Rb2PtS2 in Immm | r2SCAN+rVV10 | rate of change of the band gap with pressure: 14.5 meV/GPa | calculated slope of E_g versus the natural logarithm of volume: -0.56 eV | calculated rate of change of the minimum vertical gap with the natural logarithm of volume: -1.23 eV | incompressibility K: 38.9 GPa